{"compound": "K₂TeSe", "space_group": "P31m, trigonal", "method": "HSE06+D3", "computed minimum direct band gap [eV]": 1.85, "computed fundamental gap including spin–orbit effects [eV]": 0.92, "crystal density [g/cc]": 3.33, "ΔE vs. competing phases [meV/atom]": 39}
{"compound": "Cs₂LuGaO₄", "space_group": "I4̄, tetragonal", "method": "r²SCANh", "computed minimum direct band gap [eV]": 4.81, "crystal density [g/cc]": 5.90, "ΔE vs. competing phases [meV/atom]": 27}
{"compound": "PaNTe", "space_group": "P4/nmm, tetragonal", "method": "r²SCAN+D4", "computed minimum direct band gap [eV]": 0.32, "computed fundamental gap including spin–orbit effects [eV]": 0.18}
{"compound": "ScIn₃Ti₂Se₁₀", "space_group": "C2/m, monoclinic", "method": "HSE", "computed minimum direct band gap [eV]": 1.30}
{"compound": "TlAl₃As₄", "space_group": "I4̄2m, tetragonal", "method": "HSE", "computed minimum direct band gap [eV]": 1.64}
{"compound": "GeSbSe₂F", "space_group": "C2/m, monoclinic", "method": "HSE06+D3", "computed minimum direct band gap [eV]": 1.29, "computed fundamental gap including spin–orbit effects [eV]": 1.23, "crystal density [g/cc]": 5.71, "ΔE vs. competing phases [meV/atom]": 91}
{"compound": "Y₂VO₄(AsO₄)", "space_group": "I4̄m2, tetragonal", "method": "HSE", "computed minimum direct band gap [eV]": 5.06, "computed fundamental gap including spin–orbit effects [eV]": 5.06}
{"compound": "In4Te2S", "space_group": "Pnnm", "method": "HSE", "computed minimum direct band gap [eV]": 0.47}